DFT results

Ti3N2 (Pnma, orthorhombic) by r²SCAN → theoretical density 5.06 g/cm^3, formation energy with respect to competing phases 12 meV atom⁻¹, cohesive energy Ec 6.39 eV atom⁻¹, density of states at the Fermi level 0.41 per eV per atom
PbBi2Se4 (R-3m, rhombohedral) by r2SCAN+rVV10 → theoretical density 7.70 g/cm^3, cohesive energy Ec 3.22 eV atom⁻¹
TiMn (Pm-3m, cubic) by r²SCAN → theoretical density 6.14 g/cm^3, formation energy with respect to competing phases -21 meV atom⁻¹, cohesive energy Ec 4.08 eV atom⁻¹, density of states at the Fermi level 0.87 per eV per atom
Ti5W3C8 (R-3m, rhombohedral) by r²SCAN → theoretical density 9.08 g/cm^3, formation energy with respect to competing phases 33 meV atom⁻¹, cohesive energy Ec 7.44 eV atom⁻¹, density of states at the Fermi level 0.18 per eV per atom
Ba3LaZr2Ti2N8 (Cm, monoclinic) by r2SCAN+rVV10 → theoretical density 5.96 g/cm^3, formation energy with respect to competing phases 45 meV atom⁻¹, cohesive energy Ec 6.05 eV atom⁻¹, density of states at the Fermi level 0.28 per eV per atom
Na2BaO (P4/nmm) by r²SCAN → theoretical density 2.84 g/cm^3, formation energy with respect to competing phases 60 meV atom⁻¹, cohesive energy Ec 3.07 eV atom⁻¹, density of states at the Fermi level 0.26 per eV per atom
ZrBe2 (P6/mmm, hexagonal) by r²SCAN → theoretical density 4.43 g/cm^3, formation energy with respect to competing phases 23 meV atom⁻¹, density of states at the Fermi level 0.56 per eV per atom; vs lab value: density 4.429 g/cm³ (X-ray density)
BiCuTe2 (P-3m1, trigonal) by HSE → theoretical density 7.35 g/cm^3, formation energy with respect to competing phases 46 meV atom⁻¹
Dy2Ge6Se9 (P-31m, trigonal) by r2SCAN+rVV10 → theoretical density 5.95 g/cm^3
TaCoSi (Pnma, orthorhombic) by r²SCAN → theoretical density 11.38 g/cm^3, formation energy with respect to competing phases -119 meV atom⁻¹, cohesive energy Ec 6.46 eV atom⁻¹, density of states at the Fermi level 0.22 per eV per atom
TiOS (P213, cubic) by r2SCAN+rVV10 → theoretical density 4.05 g/cm^3, formation energy with respect to competing phases 80 meV atom⁻¹, cohesive energy Ec 5.98 eV atom⁻¹
lithium yttrium fluoride (I41/amd, tetragonal) by r²SCAN → theoretical density 3.62 g/cm^3, formation energy with respect to competing phases 24 meV atom⁻¹, cohesive energy Ec 5.57 eV atom⁻¹; vs lab value: LiYF4 (tetragonal, I41/a): density 3.99 g/cm³ (single crystal, undoped)
CaAlN (P4/nmm) by r²SCAN → theoretical density 2.81 g/cm^3, formation energy with respect to competing phases 164 meV atom⁻¹, cohesive energy Ec 4.43 eV atom⁻¹, density of states at the Fermi level 0.13 per eV per atom
Na4CaFe3(PO4)4 (P2/m) by r2SCAN+U → theoretical density 3.53 g/cm^3, formation energy with respect to competing phases 16 meV atom⁻¹
HfTi5N6 (C2/m, monoclinic) by r²SCAN → theoretical density 7.03 g/cm^3, formation energy with respect to competing phases 21 meV atom⁻¹, cohesive energy Ec 6.79 eV atom⁻¹, density of states at the Fermi level 0.41 per eV per atom
La3RuON4 (P4/mbm, tetragonal) by r2SCAN+rVV10 → theoretical density 7.20 g/cm^3, formation energy with respect to competing phases 265 meV atom⁻¹, cohesive energy Ec 5.94 eV atom⁻¹, density of states at the Fermi level 0.43 per eV per atom